Simulation summary

| compound | symmetry | system | method | result |
|---|---|---|---|---|
| C15 HfZn<sub>2</sub> | Fd-3m | - | DFT-PBEsol | Hill-averaged shear modulus G<sub>H</sub> 63.15 GPa; Hill-averaged Young's modulus 162.1 GPa; elastic stiffness constant C<sub>11</sub> 207.0 GPa; elastic stiffness constant C<sub>12</sub> 83.95 GPa; elastic stiffness constant C<sub>44</sub> 64.25 GPa; VRH Poisson's ratio 0.284 |
| kieserite-type CoH<sub>2</sub>O<sub>5</sub>Se | - | -3% biaxial strain in the (001) plane | DFT-PBE | magnetic moment per atom 0.33 μ_B/atom |
| tetragonal Co<sub>4</sub>CuNi<sub>3</sub> | P-4m2 | - | WC | average DOS within approximately ±0.2 eV of the Fermi level 1.115 states/eV per atom; spin polarisation in the vicinity of the Fermi level -70.59 %; maximum local spin moment 1.658 μB |
| orthorhombic GePd<sub>2</sub>Si | Pmn2<sub>1</sub> | +1.5% biaxial strain in the (001) plane | DFT-PBEsol | average DOS within approximately ±0.2 eV of the Fermi level 0.237 states/eV per atom; total energy per atom referenced to zero strain 4.171 meV atom⁻¹; mean in-plane stress σ<sub>∥</sub> (positive = tensile) 2.909 GPa |